DFT results

Q: What does optB88-vdW//r2SCAN+rVV10 give for the reaction Ru(tmm)(CO)3 → Ru(tmm)(CO)2* + CO (Ru(tmm)(CO)3 = tricarbonyl(trimethylenemethane)ruthenium) at a full inhibitor layer of acetic acid (bound by AcOH + OH* → C2H3O2* + H2O; 5.4 per nm²) on amorphous Al2O3 surface bearing 7.2 OH groups per nm² (slab cell with a surface area of 1.11 nm²) (remark: not checked against measurements; a surface atom is drawn up, over an unknown barrier; one patch of a glass that a learned potential made; the reference layer relaxed to a lower form; the slab has a lower form)?
A: The energy change of reaction from isolated reactants to adsorbed products is 1.60 eV and the ΔE, separated reactants → separated products is 1.82 eV.

Q: What does rev-vdW-DF2 give for OBO(a) → BO(a) + O(a) on the Rh(211) facet (remark: not checked against measurements)?
A: The energy change of the surface reaction, each species adsorbed on its own is 0.30 eV.